Simulation summary

Q: What does HSE06 ΔSCF on r²SCAN+rVV10 geometries give for a Hf atom (bonded to 4 Cl, and to O and F of the surface) of intact adsorbed HfCl4 on HfO2(001) (monoclinic, fluorinated, bridging F: 7.6 nm⁻²) (coverage 0.95 per nm²) (remark: not checked against measurements; one of several forms of this termination; the surface is metastable, as it has a lower form; less sure for a transition metal in a compound)?
A: The Hf 4f7/2 core-level shift with respect to Hf bound to 4 Cl atoms in gaseous HfCl4 is -1.19 eV.